LDA run on Al₁₂NiCu (No. 148) (remark: doubtful: it includes the strain energy of another functional's geometry) finished: energy of mixing ΔE_mix (reference states: NiAl₆ and CuAl₆, both in space group R3̄) = -0.401 meV atom⁻¹
HSE06 run on RhIr₂Cr (No. 119) finished: electronic density of states near the Fermi level (within about 0.4 eV) = 0.631 states/eV per atom, spin polarisation in the vicinity of the Fermi level = 20.00 %, maximum atom-resolved spin moment = 3.198 μ_B
PBEsol run on Nb₃Ti (No. 123) finished: electronic density of states near the Fermi level (within about 0.4 eV) = 1.522 states/eV per atom
TASK run on BiBa₂RbO₅ (No. 71) finished: computed band gap Eg = 2.5 eV
PBEsol+DMFT run on CoPt2Pd (P4/mmm), (110) surface, 7.6 Å film finished: largest long-lived d-shell local moment in the paramagnetic state = 1.832 μ_B, highest instantaneous on-site magnetic moment of the d electrons = 2.011 μ_B
r²SCAN+SOC run on V₂NiSe₆ (No. 12), S atom occupying a Se lattice site (site 2 of 3), sublattice concentration 1/18 (remark: doubtful: it includes the strain energy of another functional's geometry) finished: substitution energy = -0.3 eV
SOGGA11-X run on Al₂Mg₃Si₃O₁₂ garnet finished: computed largest energy gap near the Fermi level = 9.427 eV, computed energy gap between occupied and unoccupied states = 9.427 eV; vs experiment: band gap = 8.7 eV (pyrope, 300 K, normal-incidence specular reflectance)
HSE06 run on orthorhombic SnSrO₃(001) surface (No. 62), d_slab = 11.4 Å finished: specific surface energy = 1.3 J m-2